{"compound": "monoclinic Bi3InS6", "space_group": "P2_1/m", "method": "r²SCAN+rVV10 shifted to the HSE06 gap", "refractive index at 589 nm in a direction 34° from the a axis": 3.45, "589 nm refractive index for polarization 31° off the c-axis": 3.65, "refractive index n along [010] at λ = 589 nm": 3.90}
{"compound": "monoclinic Sr2Ag2In3", "space_group": "C2/m", "method": "r²SCAN", "Drude plasma frequency [eV]": 4.22, "vF,rms [×10⁵ m/s]": 6.80, "ρ·λ [×10⁻¹⁶ Ω m²]": 20.7, "lowest free-carrier plasma energy [eV]": 3.47, "largest intraband plasma frequency [eV]": 4.71, "ρλ product along the best axis [×10⁻¹⁶ Ω m²]": 17.1}